Simulation summary

formula & theory & remark & reaction enthalpy ΔHr (298 K) [kJ mol⁻¹] \\
\hline
formation of W(OH)BrCl4 from WOCl4 and HBr via gas-phase addition & CCSD(T)//ωB97X-D3(BJ) & not checked against measurements & 48.5 \\